crystal, space group, case, method, remark, electron affinity [eV], measured
C14H20CoCuN4O12, P-1, "(10-2) surface, ending in half a plane of H2O2 over H, from the bulk band edges", r2SCAN+rVV10, -, 3.9, -
(010)-oriented HgZn₃Se₄ surface, No. 31, "HgZnSe termination above Se, from the bulk band edges", HSE06, -, 4.4, -
(011)-oriented Sr₂InIrO₆ double perovskite surface, -, "O termination above Sr, from the bulk band edges", HSE06, -, 3.9, -
C14H14Cl2N4Pb, P2/c, "(001) surface, ending in Cl (out of CCl) over H, Pb, C, NH, CCl and H, from the bulk band edges", r2SCAN+rVV10, -, 4.3, -
InGa7As8, F-43m, "(110) surface, ending in InGa3As4 over Ga4As4, from the bulk band edges", HSE06, -, 4.2, -
(0001)-oriented GeSb₂Se₄ surface, No. 166, "Se termination above Sb, from the bulk band edges", HSE06, -, 4.7, -
(401̄)-oriented In₂Se₅ surface, No. 12, "Se termination above Se and In, from the bulk band edges", HSE06, -, 4.6, -
(0001)-oriented Cr₂O₃ surface, No. 167, "Cr termination above 3 O, from the bulk band edges", r2SCAN+U, -, 2.1, Cr2O3 (R-3c): electron affinity = 3.93 eV
YCuS2, Pnma, "(001) surface, ending in Cu over half a plane of S and 2 Y, from the bulk band edges", HSE06, -, 3.5, -
α-FeSO4, Cmcm, "(110) surface, ending in half a plane of Fe over O, from the bulk band edges", r2SCAN+U, -, 2.7, -
Na2CuF4, P21/c, "(11-1) surface, ending in NaF over F, F, NaF and 2 Cu, from the bulk band edges", HSE06, -, 2.6, -
(101̄1)-oriented huntite-type CeSc₃(BO₃)₄ surface, -, "O termination above O and B, from the bulk band edges", r2SCAN+U, -, 3.1, -
(001)-oriented C₁₆H₁₂CdCl₂N₄O₂ surface, No. 15, "H termination above H and H, from the bulk band edges", HSE06, -, 1.9, -
(101)-oriented Bi₂SeS₂ surface, No. 71, "Bi termination above S, from the bulk band edges", r2SCAN+rVV10, -, 3.9, -
(010)-oriented Rb₃NpO₄(OH)₂·H₂O surface, No. 14, "OH termination above RbH, from the bulk band edges", r2SCAN, -, 3.4, -
(001)-oriented Ruddlesden-Popper Ba₃Zr₂S₇ surface, No. 139, "S termination above Ba, from the bulk band edges", HSE06, -, 3.5, -
(100)-oriented Tl-1212 TlBa₂PrCu₂O₇ surface, -, "Tl₀.₅Cu₂O₃ (out of TlCu₂O₄) termination above Ba₂PrO₃, from the bulk band edges", r2SCAN, 4f levels left out, 5.2, -
Hf3ZrO8, P-1, "(10-2) surface, ending in 4 O over 2 O, from the bulk band edges", r2SCAN, -, 1.8, -
(100)-oriented Cd₂ZnSe₂S surface, No. 36, "CdSe termination above ZnS, from the bulk band edges", HSE06, -, 4.3, -
(101)-oriented CaLa₂Cu₂O₆ surface, No. 139, "CuO termination above O, from the bulk band edges", HSE06, -, 2.1, -
(210)-oriented NH₄BPO₄F surface, No. 198, "a half-occupied layer of F termination above HB₂O, from the bulk band edges", HSE06, -, 0.6, -
(102)-oriented Ba₂Si₃O₈ surface, No. 14, "Ba termination above O and O, from the bulk band edges", r2SCAN, -, -0.9, -
(110)-oriented KMo₂O₂Cl₇ surface, No. 15, "O (out of OCl) termination above Cl (out of OCl) and Mo, from the bulk band edges", r2SCAN+U+rVV10, -, 4.9, -
Y3WO7, C2221, "(110) surface, ending in half a plane of O over 3 O, from the bulk band edges", r2SCAN+U, -, 3.3, -